| compound | symmetry | system | theory | magnetic moment [μB per atom] | measured |
|---|---|---|---|---|---|
| GdZn5 | P6/mmm | - | BEEF-vdW | 1.2 | - |
| Mn3Ga | Pm-3m | - | r2SCAN meta-GGA | 2.6 | Mn3Ga (D0_22, I4/mmm): saturation moment per atom = 0.1 μB |
| Fe3SnCd2 | P4/mmm | - | HSE06 hybrid DFT | 1.4 | - |
| MnIrCoAl | P4/nmm | +2.4% strain along [001], no Poisson relaxation | HSE06 hybrid DFT | 1.3 | - |